Q: What does HSE06 hybrid DFT give for half-Heusler HfIrSb?
A: The computed band gap is 1.64 eV.

Task: estimate the r2SCAN meta-GGA result for CsCdP7 in P321, #150.
Answer: computed band gap 2.27 eV

Q: What does GGA-PBE give for RhTaO4 in I41md, #109?
A: The computed band gap is 0.96 eV.

Q: What does r2SCAN meta-GGA give for Li2Yb3ZnSn3 in P-6m2, #187?
A: The computed band gap is 0.00 eV.